First-principles data

tetragonal ZrAl2Ge(110) surface (I4/mmm, no. 139) / r2SCAN / surface energy per unit area: 1.3 J/m^2
La2O (P4/mmm) / r2SCAN+rVV10 / mean atomic volume: 23 Å3/atom
tetragonal RaSrTi2O6 (P4/mmm, no. 123) / HSE06 / calculated lowest direct bandgap: 3.37 eV / crystallographic density Dx: 6.74 g/cm^3 / decomposition energy (negative if stable): 25 meV atom⁻¹
orthorhombic ordered Ba0.75Sr0.25SnO3 (Pmmm, no. 47), neutral O vacancy, O-rich limit / r2SCAN / defect formation energy: 4.4 eV
CaPb7 (Fm-3m) / r2SCAN / crystallographic density Dx: 10.11 g/cm^3 / decomposition energy (negative if stable): 19 meV atom⁻¹ / E_coh per atom: 2.91 eV per atom / density of states at the Fermi level: 0.41 per eV per atom
trigonal Sc2CF2 (P-3m1, no. 164) / r2SCAN+rVV10 / K0: 89 GPa
rhombohedral CsSbTe2 (R-3m, no. 166) / the study of doping limits (r2SCAN+rVV10, against HSE06's band edges) / n-type Fermi-level pinning position below the conduction band edge: 0.42 eV / p-type dopability limit above the valence band edge: 0.44 eV
ReGe2 (C2/m), (40-1) surface / RPBE / surface energy per unit area: 1.3 J/m^2
orthorhombic GdTiO3, neutral O vacancy, O-rich limit / r2SCAN+U / defect formation energy: 6.7 eV
hexagonal Ti6Sn2P (P-62m, no. 189) / r2SCAN / rigidity modulus: 57 GPa / elastic modulus: 149 GPa
monoclinic Cd7BeIn16Br32 (C2/m, no. 12) / HSEsol / magnetic moment: 0.0 μB per atom
rhombohedral NbVC2 (R-3m, no. 166) / r2SCAN / mean atomic volume: 10 Å3/atom